Calculated properties

TaCsS3 [Cmc2_1]
functional: HSE06 hybrid DFT
calculated band gap: 1.27 eV

KRuS2O8 [R-3]
functional: r2SCAN meta-GGA
calculated band gap: 0.99 eV

Ag3NaS2 [Fd-3m]
functional: DD-RSH-CAM with spin-orbit coupling
calculated band gap: 2.32 eV

Al2NbSc [I4/mmm]
functional: DFT (PBE)
calculated band gap: 0.00 eV

CONBr [Cm]
functional: r2SCAN+rVV10
calculated band gap: 2.63 eV

W3Sr2Li2O12 [R32]
functional: HSE06 hybrid DFT
calculated band gap: 6.26 eV

Rh2F13 [P-1]
functional: r2SCAN meta-GGA
calculated band gap: 1.19 eV

CaSr2AsN [Imma]
functional: HSE06 hybrid DFT
calculated band gap: 1.11 eV